{"compound": "aqueous conversion of [Ta(H2P2O7)(OH)3(H2O)] (distorted octahedral, singlet, ligand bound by 2 phosphoryl O, protonated at phosphoryl O ×2) to [Ta(H3P2O7)(OH)4(H2O)] (octahedral, singlet, ligand bound by 1 phosphoryl O, protonated at phosphoryl O ×3)", "system": "balanced by liquid water; ligand, in any protonation state: pyrophosphate", "method": "r2SCAN-D4/SMD//B3LYP-D4 with no outer waters", "remark": "not checked against measurements", "standard Gibbs energy change (ΔG°, 25 °C) [kJ mol⁻¹]": 20.9}
{"compound": "the aqueous conversion of [Hf(HPO4)(OH)2(H2O)3] (pentagonal bipyramidal, singlet, ligand bound by 2 phosphoryl O, protonated at phosphoryl O) to [Hf(HPO4)(OH)2(H2O)3] (octahedral, singlet, ligand bound by 1 phosphoryl O, protonated at phosphoryl O)", "system": "ligand, in any protonation state: phosphate", "method": "ωB97M-V/SMD//B3LYP-D4 with no outer waters", "remark": "not checked against measurements", "standard Gibbs energy change (ΔG°, 25 °C) [kJ mol⁻¹]": 9.4}
{"compound": "change from six-coordinate octahedral [TiF2(OH)3(H2O)]⁻ to five-coordinate trigonal bipyramidal [TiF2(OH)3]⁻ in water (both spin singlets)", "system": "equation balanced using liquid H2O", "method": "ωB97M-V/SMD//B3LYP-D4 with 12 explicit outer waters and a learned potential's vibrations", "remark": "not checked against measurements; unsure by about 10 kJ/mol", "standard Gibbs energy change (ΔG°, 25 °C) [kJ mol⁻¹]": 2.0}
{"compound": "the aqueous conversion of [Au(C2O4)(H2O)]⁻ (linear, singlet, ligand bound by 1 carboxyl O) to [Au(C2HO4)(OH)]⁻ (linear, singlet, ligand bound by 1 carboxyl O, protonated at carboxyl O)", "system": "balanced by liquid water; ligand, in any protonation state: oxalate", "method": "LC-ωPBE-D3(BJ)/SMD//B3LYP-D4 with no outer waters", "remark": "not checked against measurements", "standard Gibbs energy change (ΔG°, 25 °C) [kJ mol⁻¹]": 4.8}
{"compound": "aqueous conversion of [Sn(H3SiO4)(H2O)4]⁺ (roughly square pyramidal, singlet, ligand bound by 1 O, protonated at O ×3) to [Sn(H3SiO4)(H2O)3]⁺ (seesaw, singlet, ligand bound by 1 O, protonated at O ×3)", "system": "balanced by liquid water; ligand, in any protonation state: silicate", "method": "r2SCAN-D4/SMD//B3LYP-D4 with no outer waters", "remark": "not checked against measurements", "standard Gibbs energy change (ΔG°, 25 °C) [kJ mol⁻¹]": -9.3}
{"compound": "aqueous conversion of [Bi(C2H3N3)(OH)(H2O)4]²⁺ (pentagonal pyramidal, singlet, ligand bound by 1 ring N, protonated at ring N) to [Bi(C2H3N3)(OH)(H2O)5]²⁺ (pentagonal bipyramidal, singlet, ligand bound by 1 ring N, protonated at ring N)", "system": "balanced by liquid water; ligand, in any protonation state: 1,2,4-triazole", "method": "r2SCAN-D4/SMD//B3LYP-D4 with no outer waters", "remark": "not checked against measurements", "standard Gibbs energy change (ΔG°, 25 °C) [kJ mol⁻¹]": 16.1}
{"compound": "aqueous conversion of [Co(C3H2O4)(H2O)4]⁺ (octahedral, singlet, ligand bound by 2 carboxyl O) to [Co(C3H3O4)(OH)(H2O)4]⁺ (octahedral, quintet, ligand bound by 1 carboxyl O, protonated at carboxyl O)", "system": "balanced by liquid water; ligand, in any protonation state: malonate", "method": "r2SCAN-D4/SMD//B3LYP-D4 with no outer waters", "remark": "not checked against measurements", "standard Gibbs energy change (ΔG°, 25 °C) [kJ mol⁻¹]": 45.8}
{"compound": "aqueous conversion of [Pb(C2H2N3)(H2O)3]⁺ (distorted seesaw, singlet, ligand bound by 1 ring N) to [Pb(C2H2N3)(H2O)4]⁺ (square pyramidal, singlet, ligand bound by 1 ring N)", "system": "balanced by liquid water; ligand, in any protonation state: 1,2,4-triazole", "method": "LC-ωPBE-D3(BJ)/SMD//B3LYP-D4 with no outer waters", "remark": "not checked against measurements", "standard Gibbs energy change (ΔG°, 25 °C) [kJ mol⁻¹]": 7.4}
{"compound": "aqueous conversion of [MoO3(C2H3O2)(H2O)]⁻ (octahedral, singlet, ligand bound by 2 carboxyl O) to [MoO2(C2H3O2)(OH)2(H2O)]⁻ (octahedral, singlet, ligand bound by 1 carboxyl O)", "system": "balanced by liquid water; ligand, in any protonation state: acetate", "method": "ωB97M-V/SMD//B3LYP-D4 with 12 explicit outer waters and a learned potential's vibrations", "remark": "not checked against measurements; unsure by about 10 kJ/mol", "standard Gibbs energy change (ΔG°, 25 °C) [kJ mol⁻¹]": 32.0}
{"compound": "aqueous conversion of [Ce(OH)(H2O)7]³⁺ (dodecahedral, singlet) to [Ce(OH)(H2O)8]³⁺ (tricapped trigonal prismatic, singlet)", "system": "equation balanced using liquid H2O", "method": "r2SCAN-D4/SMD//B3LYP-D4 with no outer waters", "remark": "not checked against measurements", "standard Gibbs energy change (ΔG°, 25 °C) [kJ mol⁻¹]": 10.2}
{"compound": "aqueous conversion of [VO2F2]⁻ (tetrahedral, singlet) to [VO2F2(H2O)2]⁻ (octahedral, singlet)", "system": "equation balanced using liquid H2O", "method": "LC-ωPBE-D3(BJ)/SMD//B3LYP-D4 with no outer waters", "remark": "not checked against measurements", "standard Gibbs energy change (ΔG°, 25 °C) [kJ mol⁻¹]": 46.1}
{"compound": "aqueous conversion of [Mn(C3H4N2)(OH)(H2O)4]⁺ (octahedral, sextet, ligand bound by 1 ring N, protonated at ring N) to [Mn(C3H4N2)(OH)(H2O)3]⁺ (trigonal bipyramidal, sextet, ligand bound by 1 ring N, protonated at ring N)", "system": "balanced by liquid water; ligand, in any protonation state: pyrazole", "method": "LC-ωPBE-D3(BJ)/SMD//B3LYP-D4 with no outer waters", "remark": "not checked against measurements", "standard Gibbs energy change (ΔG°, 25 °C) [kJ mol⁻¹]": -1.3}
{"compound": "aqueous conversion of [Ni(C3H2O4)(H2O)4] (octahedral, triplet, ligand bound by 2 carboxyl O) to [Ni(C3H2O4)(H2O)5] (octahedral, triplet, ligand bound by 1 carboxyl O)", "system": "balanced by liquid water; ligand, in any protonation state: malonate", "method": "PBE0-D3(BJ)/SMD//B3LYP-D4 with no outer waters", "remark": "not checked against measurements", "standard Gibbs energy change (ΔG°, 25 °C) [kJ mol⁻¹]": 22.7}
{"compound": "aqueous conversion of [VO2Cl2(OH)]²⁻ (trigonal bipyramidal, singlet) to [VO2Cl2(OH)(H2O)]²⁻ (octahedral, singlet)", "system": "equation balanced using liquid H2O", "method": "ωB97M-V/SMD//B3LYP-D4 with 12 explicit outer waters and a learned potential's vibrations", "remark": "not checked against measurements; unsure by about 10 kJ/mol", "standard Gibbs energy change (ΔG°, 25 °C) [kJ mol⁻¹]": 6.0}
{"compound": "aqueous conversion of [Sb(OH)4]⁻ (seesaw, singlet) to [SbO(OH)2]⁻ (trigonal pyramidal, singlet)", "system": "equation balanced using liquid H2O", "method": "r2SCAN-D4/SMD//B3LYP-D4 with no outer waters", "remark": "not checked against measurements", "standard Gibbs energy change (ΔG°, 25 °C) [kJ mol⁻¹]": 15.4}
{"compound": "aqueous conversion of [Cu(C3H4N2)(OH)(H2O)3]⁺ (square pyramidal, doublet, ligand bound by 1 ring N, protonated at ring N) to [Cu(C3H4N2)(OH)(H2O)2]⁺ (square planar, doublet, ligand bound by 1 ring N, protonated at ring N)", "system": "balanced by liquid water; ligand, in any protonation state: imidazole", "method": "LC-ωPBE-D3(BJ)/SMD//B3LYP-D4 with no outer waters", "remark": "not checked against measurements", "standard Gibbs energy change (ΔG°, 25 °C) [kJ mol⁻¹]": -2.9}
{"compound": "aqueous conversion of [Al(C2H4NO2)2(H2O)2]⁺ (octahedral, singlet, ligand bound by 2 amine N and 2 carboxyl O) to [Al(C2H4NO2)(C2H5NO2)(OH)(H2O)2]⁺ (octahedral, singlet, ligand bound by 1 amine N and 2 carboxyl O, protonated at amine N)", "system": "balanced by liquid water; ligand, in any protonation state: glycinate", "method": "ωB97M-V/SMD//B3LYP-D4 with 12 explicit outer waters and a learned potential's vibrations", "remark": "not checked against measurements; unsure by about 10 kJ/mol", "standard Gibbs energy change (ΔG°, 25 °C) [kJ mol⁻¹]": 11.0}
{"compound": "aqueous conversion of [Pt(C3H2O4)(H2O)2] (square planar, singlet, ligand bound by 2 carboxyl O) to [Pt(C3H3O4)(OH)(H2O)2] (square planar, singlet, ligand bound by 1 carboxyl O, protonated at carboxyl O)", "system": "balanced by liquid water; ligand, in any protonation state: malonate", "method": "r2SCAN-D4/SMD//B3LYP-D4 with no outer waters", "remark": "not checked against measurements; a structure keeps a stray imaginary mode", "standard Gibbs energy change (ΔG°, 25 °C) [kJ mol⁻¹]": 25.8}
{"compound": "aqueous conversion of [Ce(SO4)2(OH)(H2O)5]²⁻ (dodecahedral, doublet, ligand bound by 2 sulfuryl O) to [Ce(SO4)2(OH)(H2O)4]²⁻ (dodecahedral, doublet, ligand bound by 3 sulfuryl O)", "system": "balanced by liquid water; ligand, in any protonation state: sulfate", "method": "LC-ωPBE-D3(BJ)/SMD//B3LYP-D4 with no outer waters", "remark": "not checked against measurements", "standard Gibbs energy change (ΔG°, 25 °C) [kJ mol⁻¹]": -18.8}
{"compound": "aqueous conversion of [Ca(H2PO4)(H2O)7]⁺ (dodecahedral, singlet, ligand bound by 1 phosphoryl O, protonated at phosphoryl O ×2) to [Ca(H2PO4)(H2O)6]⁺ (capped trigonal prismatic, singlet, ligand bound by 1 phosphoryl O, protonated at phosphoryl O ×2)", "system": "balanced by liquid water; ligand, in any protonation state: phosphate", "method": "ωB97M-V/SMD//B3LYP-D4 with no outer waters", "remark": "not checked against measurements", "standard Gibbs energy change (ΔG°, 25 °C) [kJ mol⁻¹]": -6.2}
{"compound": "aqueous conversion of [AsO2(HO2)2]⁻ (distorted tetrahedral, singlet, ligand bound by 2 O, protonated at O ×2) to [AsO(HO2)2(OH)2]⁻ (trigonal bipyramidal, singlet, ligand bound by 2 O, protonated at O ×2)", "system": "balanced by liquid water; ligand, in any protonation state: peroxide", "method": "PBE0-D3(BJ)/SMD//B3LYP-D4 with no outer waters", "remark": "not checked against measurements", "standard Gibbs energy change (ΔG°, 25 °C) [kJ mol⁻¹]": 10.0}
{"compound": "aqueous conversion of [MoO2(C2H3O2)(OH)(H2O)2] (distorted octahedral, singlet, ligand bound by 1 carboxyl O) to [MoO2(C2H3O2)(OH)(H2O)] (octahedral, singlet, ligand bound by 2 carboxyl O)", "system": "balanced by liquid water; ligand, in any protonation state: acetate", "method": "r2SCAN-D4/SMD//B3LYP-D4 with no outer waters", "remark": "not checked against measurements", "standard Gibbs energy change (ΔG°, 25 °C) [kJ mol⁻¹]": -8.1}
{"compound": "aqueous conversion of [Ti(C6H6NO6)(OH)(H2O)] (distorted octahedral, singlet, ligand bound by 1 amine N and 3 carboxyl O) to [Ti(C6H6NO6)(OH)(H2O)2] (pentagonal bipyramidal, singlet, ligand bound by 1 amine N and 3 carboxyl O)", "system": "balanced by liquid water; ligand, in any protonation state: nitrilotriacetate", "method": "PBE0-D3(BJ)/SMD//B3LYP-D4 with no outer waters", "remark": "not checked against measurements", "standard Gibbs energy change (ΔG°, 25 °C) [kJ mol⁻¹]": 25.4}
{"compound": "aqueous conversion of [Cr(HO2)(OH)(H2O)4]⁺ (octahedral, quartet, ligand bound by 1 O, protonated at O) to [Cr(O2)(H2O)4]⁺ (octahedral, quartet, ligand bound by 2 O)", "system": "balanced by liquid water; ligand, in any protonation state: peroxide", "method": "LC-ωPBE-D3(BJ)/SMD//B3LYP-D4 with no outer waters", "remark": "not checked against measurements", "standard Gibbs energy change (ΔG°, 25 °C) [kJ mol⁻¹]": -0.1}
{"compound": "aqueous conversion of [In(NH3)2(H2O)4]³⁺ (octahedral, singlet) to [In(NH3)2(H2O)5]³⁺ (pentagonal bipyramidal, singlet)", "system": "equation balanced using liquid H2O", "method": "LC-ωPBE-D3(BJ)/SMD//B3LYP-D4 with no outer waters", "remark": "not checked against measurements", "standard Gibbs energy change (ΔG°, 25 °C) [kJ mol⁻¹]": 16.8}
{"compound": "the aqueous conversion of [Cu(C2H3N3)(H2O)5]²⁺ (octahedral, doublet, ligand bound by 1 ring N, protonated at ring N) to [Cu(C2H3N3)(H2O)4]²⁺ (square pyramidal, doublet, ligand bound by 1 ring N, protonated at ring N)", "system": "balanced by liquid water; ligand, in any protonation state: 1,2,4-triazole", "method": "PBE0-D3(BJ)/SMD//B3LYP-D4 with no outer waters", "remark": "not checked against measurements", "standard Gibbs energy change (ΔG°, 25 °C) [kJ mol⁻¹]": 2.8}
{"compound": "the aqueous conversion of [CeF(OH)(H2O)5]⁺ (distorted capped trigonal prismatic, doublet) to [CeF(OH)(H2O)4]⁺ (octahedral, doublet)", "system": "balanced by liquid water", "method": "LC-ωPBE-D3(BJ)/SMD//B3LYP-D4 with no outer waters", "remark": "not checked against measurements", "standard Gibbs energy change (ΔG°, 25 °C) [kJ mol⁻¹]": -13.2}
{"compound": "aqueous conversion of [Cu(CH3O3S)(H2O)5]⁺ (octahedral, doublet, ligand bound by 1 sulfuryl O) to [Cu(CH3O3S)(H2O)4]⁺ (square pyramidal, doublet, ligand bound by 1 sulfuryl O)", "system": "balanced by liquid water; ligand, in any protonation state: methanesulfonate", "method": "PBE0-D3(BJ)/SMD//B3LYP-D4 with no outer waters", "remark": "not checked against measurements", "standard Gibbs energy change (ΔG°, 25 °C) [kJ mol⁻¹]": 0.1}
{"compound": "aqueous conversion of [MoCl(OH)3(H2O)2] (distorted octahedral, triplet) to [MoOCl(OH)(H2O)3] (octahedral, singlet)", "system": "equation balanced using liquid H2O", "method": "PBE0-D3(BJ)/SMD//B3LYP-D4 with no outer waters", "remark": "not checked against measurements", "standard Gibbs energy change (ΔG°, 25 °C) [kJ mol⁻¹]": 38.0}
{"compound": "aqueous conversion of [Zn(C3H4N2)(OH)(H2O)3]⁺ (trigonal bipyramidal, singlet, ligand bound by 1 ring N, protonated at ring N) to [Zn(C3H4N2)(OH)(H2O)4]⁺ (octahedral, singlet, ligand bound by 1 ring N, protonated at ring N)", "system": "balanced by liquid water; ligand, in any protonation state: imidazole", "method": "ωB97M-V/SMD//B3LYP-D4 with 12 explicit outer waters and a learned potential's vibrations", "remark": "not checked against measurements; unsure by about 10 kJ/mol", "standard Gibbs energy change (ΔG°, 25 °C) [kJ mol⁻¹]": 4.0}
{"compound": "aqueous conversion of [Cu(C7H3NO4)(H2O)2] (square pyramidal, doublet, ligand bound by 2 carboxyl O and 1 ring N) to [Cu(C7H3NO4)(H2O)3] (octahedral, doublet, ligand bound by 2 carboxyl O and 1 ring N)", "system": "balanced by liquid water; ligand, in any protonation state: dipicolinate", "method": "ωB97M-V/SMD//B3LYP-D4 with no outer waters", "remark": "not checked against measurements", "standard Gibbs energy change (ΔG°, 25 °C) [kJ mol⁻¹]": 4.5}
{"compound": "aqueous conversion of [Hf(OH)3(H2O)4]⁺ (pentagonal bipyramidal, singlet) to [Hf(OH)3(H2O)3]⁺ (octahedral, singlet)", "system": "equation balanced using liquid H2O", "method": "ωB97M-V/SMD//B3LYP-D4 with no outer waters", "remark": "not checked against measurements", "standard Gibbs energy change (ΔG°, 25 °C) [kJ mol⁻¹]": -18.3}